Computed values

Q: What does PBEsol on HSE06 geometries give for the S–O complex (S_C–O_C) in diamond (carbon) (charge +1, spin 1/2, about Cs symmetry, nucleus: C with 4 C at 1.53 to 1.55 Å, 2.33 Å from the atom with the most spin, mean of 2 alike)?
A: The isotropic ¹³C hyperfine coupling constant is 40.7 MHz, the b(¹³C) (where A∥ = a + 2b) is 4.55 MHz and the Voronoi spin population of the atom is 0.041 electrons.